According to GFN1-xTB (tight binding), ordered Sn$_{0.2}$Si$_{0.8}$C (space group No. 160) has a shear modulus (Hill average) of 123.4 GPa, a Young's modulus (Hill average) of 307.1 GPa, an elastic constant C11 of 408.1 GPa, an elastic constant C12 of 119.6 GPa and an elastic constant C13 of 84.41 GPa.
According to SevenNet-l3i5 (machine-learned potential), Ta2ZrCN2 (space group Cm) has a shear modulus (Hill average) of 96.22 GPa and a Young's modulus (Hill average) of 255.4 GPa.
According to EAM (force field), CoAl$_3$ (space group No. 166) (remark: doubtful: it relaxed to a cell whose proportions differ from the given one's by over 8%) has a shear modulus (Hill average) of 38.98 GPa, a Young's modulus (Hill average) of 101.6 GPa, an elastic constant C11 of 155.1 GPa, an elastic constant C12 of 67.41 GPa, an elastic constant C13 of 53.94 GPa and an elastic constant C33 of 120.8 GPa.
At the SevenNet-l3i5 (machine-learned potential) level, Cu$_2$As$_2$O$_7$ (space group No. 5) (remark: not the ground state) shows a shear modulus (Hill average) of 26.32 GPa and a Young's modulus (Hill average) of 68.25 GPa.
At the PET-OMat-S (machine-learned potential) level, TaVSi$_4$ (space group No. 21) shows a shear modulus (Hill average) of 129.3 GPa, a Young's modulus (Hill average) of 312.4 GPa, an energy relative to the P2 order of -1.868 meV/atom, a Poisson's ratio (Hill average) of 0.208, a longitudinal speed of sound in a polycrystal of 7.130 km/s and a transverse speed of sound in a polycrystal of 4.331 km/s.
According to PET-OMat-S (machine-learned potential), β1-PdZn has a shear modulus (Hill average) of 51.28 GPa, a Young's modulus (Hill average) of 137.0 GPa, an elastic constant C11 of 203.5 GPa, an elastic constant C12 of 90.82 GPa, an elastic constant C13 of 124.0 GPa and an elastic constant C33 of 167.5 GPa.
At the PET-MAD-S 1.6 (machine-learned potential) level, ordered MgSe$_{0.4}$Te$_{0.6}$ (space group No. 166) shows a shear modulus (Hill average) of 35.68 GPa, a Young's modulus (Hill average) of 87.46 GPa, an elastic constant C11 of 99.07 GPa, an elastic constant C12 of 28.87 GPa, an elastic constant C13 of 29.66 GPa and an elastic constant C33 of 103.7 GPa.
According to MACE-MPA-0 (machine-learned potential), Pt$_2$IrNiSi$_4$ (space group No. 6) has a shear modulus (Hill average) of 82.20 GPa and a Young's modulus (Hill average) of 215.6 GPa.
At the SevenNet-l3i5 (machine-learned potential) level, Li$_2$VNbO$_6$ (space group No. 148) shows a shear modulus (Hill average) of 78.03 GPa, a Young's modulus (Hill average) of 196.9 GPa, an elastic constant C11 of 236.0 GPa, an elastic constant C12 of 68.04 GPa, an elastic constant C13 of 99.84 GPa and an elastic constant C33 of 234.7 GPa.
According to PBE, Be$_3$CdS$_2$Te$_2$ (space group No. 160) (on the lattice of Be3ZnS2Te2) has a shear modulus (Hill average) of 33.07 GPa, a Young's modulus (Hill average) of 87.01 GPa, an elastic constant C11 of 124.4 GPa, an elastic constant C12 of 52.49 GPa and an elastic constant C13 of 49.88 GPa.
According to PET-MAD-S 1.6 (machine-learned potential), ordered K$_{1.5}$Li$_{1.5}$P$_{0.5}$As$_{0.5}$ (space group No. 160) has a shear modulus (Hill average) of 6.12 GPa, a Young's modulus (Hill average) of 16.57 GPa, an elastic constant C11 of 33.38 GPa, an elastic constant C12 of 10.79 GPa, an elastic constant C13 of 10.85 GPa and an elastic constant C33 of 37.77 GPa.
According to PET-OMat-S (machine-learned potential), ScCrH2 (space group Pmmm) has a shear modulus (Hill average) of 25.93 GPa, a Young's modulus (Hill average) of 70.19 GPa, a Poisson's ratio (Hill average) of 0.353, a longitudinal speed of sound in a polycrystal of 5.301 km/s, a transverse speed of sound in a polycrystal of 2.524 km/s and an elastic Debye temperature of 391.1 K.
At the GFN1-xTB (tight binding) level, wurtzite Si$_{0.5}$Ge$_{0.5}$ (started as wurtzite) shows a shear modulus (Hill average) of 37.59 GPa, a Young's modulus (Hill average) of 96.76 GPa, an elastic constant C11 of 132.0 GPa, an elastic constant C12 of 53.24 GPa and an elastic constant C13 of 40.10 GPa.
At the rVV10 level, cubic SrZrO$_3$ (at 4.5 GPa) shows a shear modulus (Hill average) of 95.77 GPa, a Young's modulus (Hill average) of 242.9 GPa, an elastic constant C11 of 356.4 GPa, an elastic constant C12 of 83.67 GPa and an elastic constant C44 of 75.35 GPa. Measurements on SrZrO3 (perovskite, Pnma) at ambient pressure find a Young's modulus of 170 GPa.
At the MACE-MPA-0 (machine-learned potential) level, MgGeN$_2$ (space group No. 160) shows a shear modulus (Hill average) of 64.12 GPa, a Young's modulus (Hill average) of 163.9 GPa, an elastic constant C11 of 238.6 GPa, an elastic constant C12 of 75.81 GPa, an elastic constant C13 of 50.36 GPa and an elastic constant C33 of 277.6 GPa.
At the MACE-MPA-0 (machine-learned potential) level, ScSn$_3$Si$_4$ (space group No. 221) (on the lattice of ScSn3As4) shows a shear modulus (Hill average) of 14.68 GPa, a Young's modulus (Hill average) of 40.04 GPa, an elastic constant C11 of 98.68 GPa, an elastic constant C12 of 24.29 GPa and an elastic constant C44 of 6.95 GPa.
At the PBE level, hexagonal K$_3$Bi (space group No. 194) shows a shear modulus (Hill average) of 5.72 GPa, a Young's modulus (Hill average) of 14.50 GPa, an elastic constant C11 of 20.32 GPa, an elastic constant C12 of 8.87 GPa, an elastic constant C13 of 2.96 GPa and an elastic constant C33 of 23.07 GPa.
At the SevenNet-l3i5 (machine-learned potential) level, AlInO$_3$ (space group No. 161) shows a shear modulus (Hill average) of 91.92 GPa, a Young's modulus (Hill average) of 233.1 GPa, an elastic constant C11 of 346.6 GPa, an elastic constant C12 of 144.8 GPa, an elastic constant C13 of 82.44 GPa and an elastic constant C33 of 238.7 GPa.
At the PET-OMAD-S+D3(BJ) (machine-learned potential) level, CdCl$_2$ (space group No. 166) shows a shear modulus (Hill average) of 12.08 GPa, a Young's modulus (Hill average) of 31.33 GPa, an elastic constant C11 of 57.29 GPa, an elastic constant C12 of 22.07 GPa, an elastic constant C13 of 14.08 GPa and an elastic constant C33 of 30.80 GPa.
According to SevenNet-0 (machine-learned potential), CsMo2Se6 (space group Fd-3m) has a shear modulus (Hill average) of 10.03 GPa, a Young's modulus (Hill average) of 27.47 GPa, an elastic constant C11 of 46.10 GPa, an elastic constant C12 of 29.75 GPa and an elastic constant C44 of 11.49 GPa.
According to PET-OMat-S (machine-learned potential), ordered AlAs$_{0.25}$Sb$_{0.5}$P$_{0.25}$ (space group No. 6) has a shear modulus (Hill average) of 32.12 GPa, a Young's modulus (Hill average) of 81.29 GPa, a Poisson's ratio (Hill average) of 0.266, a Vickers hardness (empirical estimate) of 4.850 GPa, a longitudinal speed of sound in a polycrystal of 5.253 km/s and a transverse speed of sound in a polycrystal of 2.968 km/s.
According to PBEsol, ordered In$_{0.5}$Al$_{0.5}$N (space group No. 156) has a shear modulus (Hill average) of 76.03 GPa, a Young's modulus (Hill average) of 197.3 GPa, an elastic constant C11 of 264.0 GPa, an elastic constant C12 of 109.6 GPa and an elastic constant C13 of 96.19 GPa.
According to PET-OMat-S (machine-learned potential), YGa2Al3N6 (space group Cm) has a shear modulus (Hill average) of 78.41 GPa, a Young's modulus (Hill average) of 202.2 GPa, a Poisson's ratio (Hill average) of 0.289, a longitudinal speed of sound in a polycrystal of 7.681 km/s, a transverse speed of sound in a polycrystal of 4.184 km/s and an elastic Debye temperature of 604.4 K.
At the SevenNet-0 (machine-learned potential) level, Na$_2$CoGaO$_4$ (space group No. 164) shows a shear modulus (Hill average) of 40.44 GPa, a Young's modulus (Hill average) of 105.0 GPa, an elastic constant C11 of 159.8 GPa, an elastic constant C12 of 83.44 GPa, an elastic constant C13 of 28.73 GPa and an elastic constant C33 of 184.1 GPa.
According to PBE, cinnabar-type CdTe (space group P3221) has a shear modulus (Hill average) of 15.46 GPa, a Young's modulus (Hill average) of 40.96 GPa, an elastic constant C11 of 56.18 GPa, an elastic constant C12 of 24.96 GPa, an elastic constant C13 of 32.04 GPa and an elastic constant C33 of 63.26 GPa. In the lab, CdTe (F-43m) shows a shear modulus of 14.2 GPa. In the lab, CdTe (phase not stated) shows a Young's modulus of 35.9 GPa (polycrystal, 77 K, hot-pressed Irtran).
At the LDA level, CsBa2PI2 (space group P-6m2) shows a shear modulus (Hill average) of 12.20 GPa, a Young's modulus (Hill average) of 31.60 GPa, an elastic constant C11 of 37.02 GPa, an elastic constant C12 of 20.44 GPa and an elastic constant C13 of 16.93 GPa.
At the PET-OMat-S (machine-learned potential) level, ordered Sc$_{0.75}$In$_{0.25}$N (space group No. 166) shows a shear modulus (Hill average) of 118.0 GPa, a Young's modulus (Hill average) of 291.6 GPa, an elastic constant C11 of 369.1 GPa, an elastic constant C12 of 101.2 GPa, an elastic constant C13 of 89.10 GPa and an elastic constant C33 of 360.4 GPa.
At the PET-OMat-S (machine-learned potential) level, MoCoNi (space group No. 156) shows a shear modulus (Hill average) of 51.56 GPa, a Young's modulus (Hill average) of 142.1 GPa, an elastic constant C11 of 276.0 GPa, an elastic constant C12 of 200.0 GPa, an elastic constant C13 of 102.9 GPa and an elastic constant C33 of 381.6 GPa.
According to SevenNet-l3i5 (machine-learned potential), Pb$_2$SnHfO$_6$ (space group No. 160) has a shear modulus (Hill average) of 63.88 GPa, a Young's modulus (Hill average) of 162.5 GPa and an energy relative to the P4/mmm structure of -21.38 meV/atom.
At the MACE-MPA-0 (machine-learned potential) level, HfVSn$_2$S$_8$ (space group No. 12) shows a shear modulus (Hill average) of 22.72 GPa and a Young's modulus (Hill average) of 57.83 GPa.
According to PBE+D3(BJ), Be$_2$PI (space group No. 156) (on the lattice of Be2AsI) has a shear modulus (Hill average) of 22.41 GPa, a Young's modulus (Hill average) of 53.07 GPa, an elastic constant C11 of 116.5 GPa, an elastic constant C12 of 26.55 GPa and an elastic constant C13 of 0.60 GPa.
At the PBEsol level, antiperovskite Sc$_3$BPb shows a shear modulus (Hill average) of 71.13 GPa, a Young's modulus (Hill average) of 167.0 GPa, an elastic constant C11 of 201.1 GPa, an elastic constant C12 of 27.62 GPa, an elastic constant C44 of 62.27 GPa and a Poisson's ratio (Hill average) of 0.174.